DFT results

LAK on r2SCAN geometries gives an In atom (bonded to 5 O; 3.94 Å from the defect) at interstitial H (charge +1; as a hydroxyl; nearest metals Ga at 2.4 Å, Ga at 2.6 Å, Zn at 2.6 Å, Zn at 2.9 Å and Ga at 3.0 Å) in InGaZnO₄ in a low-density amorphous state at 5.53 g/cm³ (remark: such values missed their lab check, which had only other elements; a learned potential made the glass) a quadrupole coupling C_Q of ¹¹⁵In of 218 MHz. HSE06 on r2SCAN geometries gives an In atom (bonded to 5 O; 2.68 Å from the defect) at interstitial H (charge -1; as a hydroxyl; nearest metals Zn at 2.5 Å, In at 2.6 Å, In at 2.7 Å, Zn at 2.8 Å and In at 2.8 Å) in amorphous ternary oxide containing indium and zinc in a mole ratio of 1 to 1 (remark: such values missed their lab check, which had only other elements; a learned potential made the glass; it may ionize in a larger cell; metals trap two of the electrons, and in HSE06 such forms are almost never as stable as charge +1; includes a lasting rearrangement of the glass) a quadrupole coupling C_Q of ¹¹⁵In of 145 MHz. DFT-r2SCAN predicts that an In atom (bonded to 4 O and 1 H; to 5 O without the defect; 1.99 Å from the defect) at an O vacancy holding one H (charge +1; as H on metal; the missing O was bonded to 2 In, 1 Ga and 1 Zn; nearest metals In at 2.1 Å, In at 2.2 Å, Ga at 2.2 Å, Zn at 2.6 Å and Zn at 3.6 Å) in amorphous 1:3:2 indium-gallium-zinc oxide (remark: such values missed their lab check, which had only other elements; a learned potential made the glass) has a quadrupole coupling C_Q of ¹¹⁵In of -132 MHz and a field-gradient asymmetry η of 0.63. LAK on r2SCAN geometries gives an In atom (bonded to 6 O at 2.11 to 2.35 Å) (the 3rd highest in coupling of 3 such) in amorphous 5:1:3 indium-gallium-zinc oxide (defect-free, melt-quenched sample 1) (remark: such values missed their lab check, which had only other elements; a learned potential made the glass; the sign means little, as η is near 1) a quadrupole coupling C_Q of ¹¹⁵In of -188 MHz. DFT-r2SCAN gives an In atom (bonded to 5 O; 3.63 Å from the defect) at an O vacancy holding two H (charge +2; as one H on metal and a hydroxyl; the missing O was bonded to 2 In and 2 Zn; nearest metals In at 2.0 Å, Zn at 2.2 Å, In at 2.4 Å, Zn at 2.7 Å and Zn at 3.1 Å) in amorphous 3:1:1 indium-gallium-zinc oxide (remark: such values missed their lab check, which had only other elements; a learned potential made the glass) a quadrupole coupling C_Q of ¹¹⁵In of -160 MHz and a field-gradient asymmetry η of 0.61. r2SCAN with semicore states gives an In atom (bonded to 5 O at 2.10 to 2.26 Å) in amorphous In-Ga-Zn oxide (In:Ga:Zn = 10:1:1) (defect-free, quenched sample 3) (remark: such values missed their lab check, which had only other elements; a learned potential made the glass) a quadrupole coupling C_Q of ¹¹⁵In of -103 MHz. HSE06 on r2SCAN geometries predicts that an In atom (bonded to 6 O at 2.10 to 2.29 Å) in amorphous 2:2:1 indium-gallium-zinc oxide (defect-free, melt-quenched sample 1) (remark: such values missed their lab check, which had only other elements; a learned potential made the glass) has a quadrupole coupling C_Q of ¹¹⁵In of -233 MHz. LAK on r2SCAN geometries gives an In atom (bonded to 5 O; 3.50 Å from the defect) at an O vacancy holding two H (charge +2; as one H on metal and a hydroxyl; the missing O was bonded to 1 In, 2 Ga and 1 Zn; nearest metals Zn at 1.8 Å, In at 2.0 Å, Ga at 2.4 Å, Ga at 2.8 Å and Ga at 3.2 Å) in amorphous In-Ga-Zn oxide (In:Ga:Zn = 1:2:1) (remark: such values missed their lab check, which had only other elements; a learned potential made the glass; includes a lasting rearrangement of the glass) a quadrupole coupling C_Q of ¹¹⁵In of 270 MHz.